First-principles data

The recoil ejection of SiF from the surface of initially bare Si(100), with buckled dimers (p(2×2)), then modified (added F: 1.7 per nm²) (kick along the outward normal to the group SiF as a whole, which has 3 Si-Si bonds to the surface and whose Si lies 1.51 Å below the highest atom, 1.18 nm² cell at 0 K, one trajectory after a recoil of 8.285 eV) was studied in r2SCAN molecular dynamics, where its magnetic moment within the SiF's atomic spheres (at 9.08 fs) equals 0.00 μB, its magnetic moment within the SiF's atomic spheres (at 19.01 fs) equals 0.00 μB, its magnetic moment within the SiF's atomic spheres (at 30.87 fs) equals 0.19 μB, its magnetic moment within the SiF's atomic spheres (at 45.36 fs) equals 0.15 μB, its magnetic moment within the SiF's atomic spheres (at 61.03 fs) equals 0.11 μB and its magnetic moment within the SiF's atomic spheres (at 80.77 fs) equals 0.18 μB.